Simulation summary

According to MS0, Cu3AuAl4 [#123] (cell parameters taken from Rh3AuAl4) has a DOS near E_F (about ±0.2 eV) of 0.275 states/eV per atom.
At the GAM level, In3Al2P2Sb3 [R3m] (-3% biaxial strain in the (0001) plane) (remark: without LO-TO splitting) shows a highest Γ-point phonon frequency of 407 cm^-1.
At the r2SCAN level, Li5AgCu4 [#65] (-0.75% strain applied along the [100] axis) shows a largest Cu–ligand distance in the first coordination shell of 2.645 Å and a mean transverse strain ε_trans of 0.201 %.
At the vdW-DF2 level, Pd5InP [#123] shows a formation energy per atom of -0.39 eV/atom.